First-principles data

ordered Sb2Te0.5S2.5 (Pmn21, #31)
functional: r2SCAN+D4, without spin-orbit coupling, averaged at 300 K, over all directions
direction-averaged hole mass: 0.84 m_e

CaGeO3 perovskite (Pnma)
functional: DD-RSH-CAM with spin-orbit coupling
calculated difference between the lowest direct and fundamental band gaps (E_dir − Eg) in DD-RSH-CAM: 0.07 eV